{"compound": "Ag₂Te₃O₈", "space_group": "#19", "method": "r2SCAN", "volumetric mass density [g/cc]": 6.24, "cohesive energy (E_coh) [eV atom⁻¹]": 3.53}
{"compound": "SiOS₃", "space_group": "#82", "method": "r2SCAN+rVV10", "volumetric mass density [g/cc]": 2.23, "decomposition energy (negative if stable) [meV per atom]": 102, "cohesive energy (E_coh) [eV atom⁻¹]": 4.42}
{"compound": "Pa₂N₃F", "space_group": "#132", "method": "SCAN", "volumetric mass density [g/cc]": 10.74}
{"compound": "Ti₄Hg₄Zn₃", "space_group": "#139", "method": "r2SCAN", "volumetric mass density [g/cc]": 9.76, "decomposition energy (negative if stable) [meV per atom]": 72, "cohesive energy (E_coh) [eV atom⁻¹]": 2.38, "electronic density of states at the Fermi level N(EF) [per eV per atom]": 0.46}
{"compound": "HfGe2", "space_group": "Fddd", "method": "r2SCAN", "volumetric mass density [g/cc]": 10.19, "decomposition energy (negative if stable) [meV per atom]": 48, "cohesive energy (E_coh) [eV atom⁻¹]": 5.14, "electronic density of states at the Fermi level N(EF) [per eV per atom]": 0.32}
{"compound": "MnW₃O₁₂", "space_group": "#2", "method": "r2SCAN+U", "volumetric mass density [g/cc]": 6.51, "decomposition energy (negative if stable) [meV per atom]": 168}
{"compound": "AgIO4", "space_group": "I41/a", "method": "r2SCAN", "volumetric mass density [g/cc]": 5.82, "decomposition energy (negative if stable) [meV per atom]": 137, "cohesive energy (E_coh) [eV atom⁻¹]": 2.71, "expt.": "density 5.68 g/cm³ (tetragonal)"}
{"compound": "WAs2O7", "space_group": "P21", "method": "r2SCAN+U", "volumetric mass density [g/cc]": 4.83, "decomposition energy (negative if stable) [meV per atom]": 3}
{"compound": "Al3NbO4(PO4)2", "space_group": "P2/c", "system": "no spin", "method": "r2SCAN", "volumetric mass density [g/cc]": 2.85, "cohesive energy (E_coh) [eV atom⁻¹]": 6.11}
{"compound": "Ba₂BeSb₂", "space_group": "#72", "method": "r2SCAN+rVV10", "volumetric mass density [g/cc]": 5.18, "decomposition energy (negative if stable) [meV per atom]": 20, "cohesive energy (E_coh) [eV atom⁻¹]": 3.73}
{"compound": "Ca4Ni3O10", "space_group": "P21/c", "method": "r2SCAN", "volumetric mass density [g/cc]": 4.37, "decomposition energy (negative if stable) [meV per atom]": 27, "cohesive energy (E_coh) [eV atom⁻¹]": 5.03}
{"compound": "ordered Ba₀.₇₅Ca₀.₂₅Al₂O₄", "space_group": "#162", "method": "r2SCAN", "volumetric mass density [g/cc]": 4.03, "decomposition energy (negative if stable) [meV per atom]": 7, "cohesive energy (E_coh) [eV atom⁻¹]": 6.27}
{"compound": "Tm₂Hf₂O₇", "space_group": "#40", "method": "HSE06", "volumetric mass density [g/cc]": 9.71, "decomposition energy (negative if stable) [meV per atom]": 50}
{"compound": "chalcopyrite BeSnAs₂", "method": "r2SCAN", "volumetric mass density [g/cc]": 5.17, "decomposition energy (negative if stable) [meV per atom]": -73, "cohesive energy (E_coh) [eV atom⁻¹]": 3.43}
{"compound": "MoSi₆₂N", "space_group": "#160", "method": "r2SCAN", "volumetric mass density [g/cc]": 2.43, "decomposition energy (negative if stable) [meV per atom]": 99, "cohesive energy (E_coh) [eV atom⁻¹]": 4.64}
{"compound": "Mg₆V₂O₉", "space_group": "#162", "method": "r2SCAN+U", "volumetric mass density [g/cc]": 3.94, "decomposition energy (negative if stable) [meV per atom]": 56}